1. La$_2$TaNbO$_8$ (C2): SCAN (remark: doubtful: it includes the strain energy of another functional's geometry) heat of formation -3.49 eV per atom
2. PbVF6 (R-3m): revTPSS (remark: doubtful: it includes the strain energy of another functional's geometry) heat of formation -2.60 eV per atom
3. corundum-type vanadium trioxide (R$\bar{3}$c): r2SCAN meta-GGA heat of formation -2.68 eV per atom; vs lab value: formation enthalpy -1213 kJ/mol, or -2.514 eV/atom (298 K)
4. MoPd$_5$ (Cmmm): RPA@r2SCAN heat of formation -0.08 eV per atom
5. Sr$_2$Mo$_2$CP$_2$ (C2/m): DFT (PBEsol) heat of formation -0.60 eV per atom
6. W$_3$S$_4$Se$_2$ (P3m1): LAK (remark: doubtful: it includes the strain energy of another functional's geometry) heat of formation -0.73 eV per atom
7. InSnAs (I4mm): RPA@r2SCAN (remark: doubtful: it includes the strain energy of another functional's geometry) heat of formation 0.08 eV per atom
8. Ti$_2$Ta$_2$AgCu$_5$ (P4mm): PET-OMat-S (machine-learned potential) heat of formation 0.03 eV per atom
9. Re3FePdNi3 (P4mm): HSE06 hybrid DFT (remark: doubtful) heat of formation 0.06 eV per atom
10. AuIn$_3$P$_2$Te$_2$ (P$\bar{4}$m2): DFT (PBEsol) heat of formation -0.16 eV per atom
11. TaNbCo$_2$ (P2$_1$/m): SCAN+rVV10 (remark: doubtful: it includes the strain energy of another functional's geometry) heat of formation -0.16 eV per atom
12. La$_6$ZnCuAl$_6$Si$_4$ (P$\bar{6}$2m): PET-MAD-S 1.6 (machine-learned potential) heat of formation -0.58 eV per atom